rhombohedral NiMnTe2 in R3m, rhombohedral by rev-vdW-DF2 => lattice parameter along the a axis 3.933 Å, cell parameter along the c axis 20.71 Å, density 6.625 g/cc, ⟨d_NN⟩ 2.559 Å
chalcopyrite MgSiN2, +1.6% [001] uniaxial strain by DFT-PBE => E_strain 0.740 meV/atom, tension-positive uniaxial stress 1.449 GPa
rocksalt TlI by DFT (LDA) => E_f -0.80 eV/atom [experiment: TlI (Cmcm): formation enthalpy = -123.8 kJ/mol (298 K)]
fcc Sc by SCAN => density of states N(E) averaged over approximately E_F ± 0.2 eV 1.923 states/eV per atom, average Fermi velocity 2.762 10⁵ m/s